Within r2SCAN meta-GGA, cubic CaVO3 [Pm-3m] (at 12 GPa) (remark: doubtful) is found to have a magnetic moment of 0.12 μB per atom.

BaPbCrNbO₆ [F4̄3m, no. 216] was studied in DFT (PBE), where its electron effective mass equals 0.62 electron masses.